Calculated properties

formula  space group  case  theory  remark  result
gaseous ReO(OH)⁺  -  quartet, cation of: hydroxooxorhenium  ωB97X-D3(BJ)  -  stockholder (Hirshfeld) charge on Re 1.08 e; Hirshfeld net atomic charge of the lone O substituent at the central Re -0.14 e; Hirshfeld charge on the OH ligand 0.06 e; Hirshfeld spin population on the Re atom 2.87; spin population (Hirshfeld) of the terminal oxygen attached to the central rhenium 0.04; Hirshfeld spin density on the hydroxide ligand 0.09
an isolated pair of neutral Co and Rb atoms  -  lowest electronic state found, relative to the separate atoms  scalar-relativistic ωB97M-V  not checked against measurements  E_int at R = 2 Å 1.265 eV; E_int at R = 2.2 Å 0.281 eV; E_int at R = 2.4 Å -0.313 eV
NH₂/NH-terminated β-Si₃N₄(0001) (6.0 NH₂ nm⁻², 6.0 NH nm⁻²)  -  gain peak (mostly the antisymmetric N-H stretch of hydrogen-bonded NH2 bonded to Si) in the infrared difference spectrum (after less before, reacting groups only, field normal to the surface, 20 cm-1 line width) of the step N-H* + Hf(NEtMe)4 → N-Hf(NEtMe)3* + HNEtMe, 1.5 nm² cell  r2SCAN+rVV10  such values missed their lab check in r2SCAN+rVV10; the product may have lower forms  band position (harmonic approximation) 3567 cm⁻¹
beta-Ga₂O₃  -  As_{O}, in its lowest form at each charge  HSE  not checked against measurements  P_min (q = +1, E_F at VBM), lowest principal value of the elastic dipole tensor P_ij (P > 0 for expansion) 9.8 eV; middle principal elastic dipole moment at charge +1, Fermi level at VBM (sign convention: positive expands the crystal) 23.2 eV; largest principal value of the elastic dipole tensor in charge state +1 with the Fermi level at the VBM (positive for lattice expansion) 26.0 eV
low quartz (SiO₂)  -  (F_{O}–Al_{Si}) defect complex, charge +1, spin 1/2, about C1 symmetry, nucleus: O with 1 Si at 1.63 Å and 1 Al at 1.70 Å, 2.62 Å from the atom with the most spin  HSE  HSE06, which gave the structure, may spread the hole too far  Fermi contact hyperfine coupling a_iso of ¹⁷O -21.5 MHz; axial component of the ¹⁷O hyperfine tensor, (A∥ − A_iso)/2 -54.8 MHz; ¹⁷O quadrupole coupling constant 6.15 MHz; quadrupole asymmetry parameter 0.50; net spin within the atom's Voronoi cell 0.338 electrons; s contribution to the site's PAW-sphere spin magnetisation 0.005 electrons
HfSiO₄  I4₁/amd  (V_{O}–B_{Si}) defect complex, in its lowest form at each charge  HSE  not checked against measurements  (+1/0) thermodynamic transition level above the valence band edge 4.90 eV; pressure dependence of the (+1/0) level above E_V, d(E_T − E_V)/dP -2 meV/GPa; pressure coefficient of E_C − ε(+1/0) 27 meV/GPa
InGaZnO₄ in the amorphous phase  -  13 O atoms (those within 4 Å of the defect) at an O vacancy holding one H (charge -1; as H on metal; the missing O was bonded to 1 In, 2 Ga and 1 Zn; nearest metals Ga at 1.8 Å, Ga at 2.1 Å, In at 2.3 Å, Zn at 2.4 Å and In at 3.7 Å)  r²SCAN  not checked against measurements; a learned potential made the glass; metals trap two of the electrons, and in HSE06 such forms are almost never as stable as charge +1; without the cell's charged background, about 0.2 eV higher per unit of positive charge  average initial-state O 1s BE shift vs. the same atoms in the defect-free cell 0.09 eV
Al-substituted rutile TiO₂ with interstitial hydrogen (8-f.u. supercell, 2 Al_Ti, 2 H_i)  -  lowest arrangement found, stress-free, space group P1, the ideal rutile cell's axes a ≤ b  PBEsol on r2SCAN+rVV10 geometries  not checked against measurements  a-axis Born effective charge averaged over the O atoms -2.51 e; site-averaged b-axis Born effective charge of oxygen -2.56 e; average Born effective charge of O along the c axis -3.01 e; a-axis Born effective charge averaged over the H atoms 0.84 e; site-averaged b-axis Born effective charge of hydrogen 0.60 e; average Born effective charge of H along the c axis 0.41 e
amorphous In-Ga-Zn oxide (In:Ga:Zn = 4:2:3)  -  In atom (bonded to 6 O at 2.18 to 2.27 Å), defect-free, quenched sample 6  r2SCAN with semicore states  such values missed their lab check, which had only other elements; a learned potential made the glass  C_Q (e²qQ/h) of ¹¹⁵In 121 MHz
the aqueous cleavage of the Si-Cl bond of SiH3-Cl by HF2⁻  -  3 further explicit waters, etchant at 1 mol/L, associative path  r2SCAN-D4/SMD//B3LYP-D4  this method missed its lab check; the change with temperature is unreliable; rough, as its top isn't a saddle  log10 of the Eyring rate constant per bond (s⁻¹) at 80 °C and 1 M etchant 8.2
isolated slab with 6 metal-atom layers built from bulk ferroelectric Pca21 Hf₀.₅Zr₀.₅O₂ in the (100) orientation  -  polar axis c, Hf and Zr in alternate planes, with 1 HCl taken up on each face per 26 Å² cell  HSE06 on r2SCAN+rVV10 geometries  this method missed its lab check; sensitive to the arrangement of H; the k-mesh can miss a band edge  E_vac − E_VBM(bulk) at the positive polar surface 9.09 eV; depth of the bulk valence band maximum below the vacuum level of the negative polar face 9.32 eV
Sn-decorated Σ5 (210)[001] symmetric tilt grain boundary in bcc Mo  -  1.13 solute atoms per nm²  RPBE  the same calculation in r2SCAN missed its lab check  ΔE_seg of the lowest-energy segregation site vs. the most stable bulk Mo site (negative = favourable) -0.88 eV
a-Si₂N₂O surface with 1.7 NH₂ nm⁻², 3.4 OH nm⁻² and 3.4 NH nm⁻²  -  reaction Mo(CO)6 → Mo(CO)5* + CO, 1.18 nm² cell  r2SCAN+rVV10  one patch of a glass that a learned potential made; the slab has a lower form  Bader atomic charge of the O atom taking part in the reaction, at the transition state -1.45 e; Bader atomic charge of the Mo atom taking part in the reaction, at the transition state 1.46 e; Bader atomic charge of the C atom taking part in the reaction, at the transition state 1.10 e
gas-phase dissociative electron attachment e⁻ + GaH(OMe)2 → GaH(OMe)⁻ + OCH3  -  -  CCSD(T)//ωB97X-D3(BJ)  not checked against measurements  thermodynamic threshold energy at 0 K 2.47 eV
Al(hfac)(CH3) adsorbed on Rh(211)  -  hfac: hexafluoroacetylacetonate  r2SCAN+rVV10//rev-vdW-DF2  the same calculation in rev-vdW-DF2 missed its lab check; the slab's lower magnetic state isn't used  formation energy referenced to solid Al and gas-phase CH₄, H₂O, HF and H₂ 5.30 eV
aqueous conversion of [Ti(SO4)2(H2O)4] (pentagonal bipyramidal, singlet, ligand bound by 3 sulfuryl O) to [Ti(HSO4)2(OH)2(H2O)2] (octahedral, singlet, ligand bound by 2 sulfuryl O, protonated at sulfuryl O ×2)  -  balanced by liquid water; ligand, in any protonation state: sulfate  ωB97M-V/SMD//B3LYP-D4 with no outer waters  not checked against measurements  standard Gibbs energy change at 25 °C -2.5 kJ mol⁻¹
Li single atom on pristine 1T-phase SnS₂ monolayer, free-standing  -  at the transition state for passing through  r2SCAN+rVV10  the spin state depends on the k-mesh  Hirshfeld atomic spin moment, Li 0.01 μ_B; total magnetic moment 1 μ_B
La₃TiSb₅  P6₃/mcm  r2SCAN structure  r2SCAN + SOC  without dispersion, so weakly bound layers or chains may lie too far apart  ρ₀λ product along a (constant mean free path approximation) 77.0 ×10⁻¹⁶ Ω m²; ρ₀λ product along c (constant mean free path approximation) 20.6 ×10⁻¹⁶ Ω m²; resistivity-mean free path product ρλ in the constant-λ approximation (from the orientationally averaged conductivity) 40.3 ×10⁻¹⁶ Ω m²
adsorbed N(CH₃)₂ on β-phase Mo₂N(001) with a mixed Mo–N termination  -  -  rev-vdW-DF2  -  net Bader charge of the adsorbate -0.51 e; adsorption-induced work function change at a coverage of one adsorbate per 1.08 nm² -0.32 eV; top harmonic vibrational frequency of the adsorbed species 3025 cm⁻¹
amorphous In-Ga-Zn oxide (In:Ga:Zn = 5:1:6)  -  Zn atom (bonded to 5 O at 1.96 to 2.17 Å), defect-free, quenched sample 3  r2SCAN with semicore states  such values missed their lab check; a learned potential made the glass; the sign means little, as η is near 1  zinc-67 quadrupolar coupling C_Q 25.7 MHz
reaction cyclo[CH2CH2CH2CH2CH2]* → cyclo[CH2CH2CH2CH2CH]* + H* on Al-terminated γ-TiAl(110)  -  -  rev-vdW-DF2  not checked against measurements  reaction energy at infinite separation of the adsorbed species 0.18 eV
gas-phase DEA reaction GaCl₂(OCH₂CF₃) + e⁻ → GaCl(OCH₂CF₃)⁻ + Cl  -  -  B2GP-PLYP-D3(BJ)//ωB97X-D3(BJ)  not checked against measurements  thermodynamic threshold energy at 0 K 1.10 eV
one Zr atom on free-standing nanoporous graphene with a H-terminated one-ring pore (6 C atoms removed, 6 rim atoms each bonded to one H)  -  where it lands  r2SCAN+rVV10  -  Bader charge of Zr 1.04 e; Hirshfeld atomic spin moment, Zr 1.74 μ_B; total magnetic moment 2 μ_B; d_min(Zr–C) 2.34 Å
oxygen vacancy (V_O) close to the interface between amorphous Al₂O₃ and amorphous SiO₂  -  2.1 Å into the amorphous Al2O3 from interface 1, at a site bonded to 3 Al  HSE  one site in one model  spin-only total magnetic moment of the supercell, charge state +2 0.00 μ_B; shortest Al–Al internuclear distance across the vacancy with defect charge q = +2 3.22 Å
ZrN  Fm3̄m  vacancy-mediated migration of copper, on Zr's site, paired with a vacancy of Zr  HSE06 on r2SCAN geometries  not checked against measurements; a hybrid on so coarse a k-mesh is unreliable in a metal; activation energies built on it missed their lab check  3D migration barrier 3.11 eV; E_saddle,max (solute hops) − E_min (solute–vacancy pair) 3.11 eV
4H-SiC  P6₃mc  Ir_{C}, 4H polytype, quasi-cubic (k) C site, charge +1, no free-carrier scattering, 1e20 defects/cm³, 300 K, relaxation-time approximation  HSE06 (partly with r2SCAN force constants) + T-matrix and Boltzmann transport  the same calculation in r2SCAN missed its lab check on dopants that give free carriers; the defect's scattering is probably a little low; from a small supercell, whose images affect the defect strongly  frequency below which phonons contribute 50% of κ_L 5.8 THz; cutoff phonon mean free path for 50% accumulation of κ_lat 150 nm
B-Ta₂O₅  -  As_{O}, on the 8f site with 2 Ta neighbours at a mean 1.92 Å  DD-RSH-CAM  an unsure finite-size correction; this method missed its lab check  (+5/+3) thermodynamic transition level above the valence band edge 3.66 eV; (+5/+3) thermodynamic transition level below the conduction band edge 1.99 eV
P21/c HfO₂  -  clamped to the polar phase's (101) plane at +2% biaxial strain, in its own lowest orientation  LDA  not checked against measurements  mean static relative permittivity at constant strain 17.7; static permittivity normal to the film (at fixed strain, with its long axis at about 45° to the film's normal, its twofold axis in the film's plane and the normal within its obtuse angle) 19.6; average ion-clamped dielectric constant ε_∞ 5.14; smallest principal component of the clamped static dielectric tensor 15.3; intermediate principal static dielectric constant at constant strain 17.5; highest principal static relative permittivity at constant strain 20.2
a-InGaZnO (In:Ga:Zn = 3:1:2)  -  In atom (bonded to 5 O; to 6 O without the defect; 3.65 Å from the defect) at an O vacancy holding two H (charge 0; as two H on metals; the missing O was bonded to 4 In; nearest metals In at 1.9 Å, In at 2.2 Å, In at 2.4 Å, In at 2.4 Å and Ga at 3.4 Å)  r²SCAN  such values missed their lab check, which had only other elements; a learned potential made the glass  C_Q (e²qQ/h) of ¹¹⁵In 107 MHz; η (EFG) 0.63
otherwise H-terminated Si(001)-(2×1) with rebonded SB steps  -  reaction H2S(g) → SH* + H* (dissociative adsorption) at two neighbouring rebonded atoms at a step's foot (bare Si and bare Si), 4.73 nm² cell  r2SCAN+rVV10  not checked against measurements  adsorption energy before reaction (negative if bound) -0.57 eV; E(product) − E(separated reactants) -2.87 eV
isolated He⁰–Mg⁰ atom pair  -  lowest electronic state found, classical scattering by the repulsive part of the potential, by centre-of-mass energy  scalar-relativistic CCSD(T)  not checked against measurements  momentum-transfer cross section at 100 eV 1.08 Å²; momentum-transfer cross section at 300 eV 0.407 Å²; momentum-transfer cross section at 1000 eV 0.122 Å²; momentum-transfer cross section at 3000 eV 0.0347 Å²
loss of F⁻ from BF(OH₂) on gas-phase electron attachment to leave neutral B(OH₂)  -  -  r2SCAN-D4//ωB97X-D3(BJ)  not checked against measurements; the neutral has a lower form  thermodynamic threshold energy at 0 K 4.13 eV